DFT results

Within r2SCAN+rVV10//rev-vdW-DF2, cyclo[CCCH2CH2CCCH2CH]* → cyclo[CCCH2CH2CCCHCH]* + H* on Ru(0001) (remark: the same calculation in rev-vdW-DF2 missed its lab check) is found to have a forward barrier E_a,fwd, referenced to the adsorbed reactant of 0.66 eV.

Within rev-vdW-DF2, the reaction SiH2F* → SiHF* + H* on Mo(321) (remark: this method missed its lab check) is found to have a forward barrier E_a,fwd, referenced to the adsorbed reactant of 0.07 eV.